Simulation summary

GGA-PBEsol predicts that a neutral H interstitial defect in SnSb3 (Pmm2, No. 25) (32-site supercell) (remark: doubtful: it relaxed to a cell whose proportions differ from the given one's by over 8%) has a mean density of states in a window of roughly ±0.4 eV centred on EF of 0.456 states/eV per atom. GGA-PBEsol predicts that a neutral P vacancy in Hf4GePN2 (P-6m2, No. 187) (pure-element reservoirs, 32-atom supercell) has a defect formation enthalpy ΔHf of 3.31 eV. GGA-PBEsol gives an Ir dopant on a Ta site in D022 TaPd3 (1 of 9 replaced) a substitution energy of 2.30 eV. r2SCAN+SOC predicts that Pb3SnS3Se (R3m, No. 160) (remark: doubtful: it includes the strain energy of another functional's geometry) has an E_form of -0.52 eV/atom. r²SCAN gives Y4HfC3N2 (Cm, No. 8) a V/N of 14.9 Å^3/atom. GGA-PBEsol gives scheelite LiLuF4 an E_form of -3.72 eV/atom. r²SCAN gives a C dopant on an As site (site 3 of 6) in In2GaAs3 (Pm, No. 6) (1 of 12 replaced) an a of 7.157 Å, a lattice parameter b of 4.143 Å, a lattice parameter c of 10.24 Å, an average distance from the dopant site to its 4 nearest neighbors of 2.186 Å and a ΔV_atom/V_atom of -4.420 %. GGA-PBEsol predicts that Ta4CoIr3Ge4 (R3m) has a calculated band gap Eg of 0.00 eV. GGA-PBEsol predicts that an Ir dopant on a Pt site in Ca7CuPt2O12 (C2, No. 5) (1 of 4 replaced) has a total spin magnetic moment of the cell of 3 μ_B and a highest spin magnetic moment among all atomic sites of 0.564 μ_B. HSE predicts that a (100) slab of Ag4In5 (C2/m, No. 12) (film thickness 5.0 Å) has a work function φ of 4.08 eV. GGA-PBEsol predicts that Ga5AlN3As3 (P31m) has a mean density of states in a window of roughly ±0.4 eV centred on EF of 0.150 states/eV per atom. r2SCAN+rVV10+SOC predicts that a Ga dopant on a Sn site in RhSn2 (I4/mcm, No. 140) (1 of 16 replaced) has a mean density of states in a window of roughly ±0.4 eV centred on EF of 0.362 states/eV per atom. HSE predicts that MgTaN2 (I4_1/amd, No. 141) (remark: doubtful: it includes the strain energy of another functional's geometry) has an E_form of -1.16 eV/atom. r²SCAN predicts that an As dopant on a Te site in CsRbHgTe (F-43m, No. 216) (1 of 8 replaced) (remark: doubtful: differences from other cells or methods may come from unequal k-meshes, smearings or other settings) has a highest spin magnetic moment among all atomic sites of 0.801 μ_B. r²SCAN predicts that Ba4O3 (R-3m, No. 166) has a mean density of states in a window of roughly ±0.4 eV centred on EF of 0.388 states/eV per atom. PET-MAD-S 1.6 (machine-learned potential) gives a (010) slab of Sc6PtSe5 (C2/m, No. 12) (film thickness 5.7 Å) a surface energy σ of 0.83 J/m².